DFT results

## fluorinated wurtzite ZnO(10-10) with 11.9 F/nm², ligand transfer F* + BBr3 → Br* + BFBr2, which hands Br to a top Zn atom (originally bonded to 4 F and 1 O), A = 1.34 nm² per surface cell
rev-vdW-DF2//r2SCAN+rVV10 results
remark: r2SCAN+rVV10 missed its lab check on barriers; a barrierless path may exist; a higher saddle may lie on the way; much of the barrier may be the way back from a partly reacted state; the barrier may be largely the molecule's release from another site; the surface is metastable, as it has a lower form
activation barrier (from the adsorbed state): 0.49 eV
transition-state energy (relative to the separated reactants): -0.26 eV
reverse barrier (from the adsorbed products): 1.86 eV
overall barrier (largest rise from any state to a later one, desorption included): 0.79 eV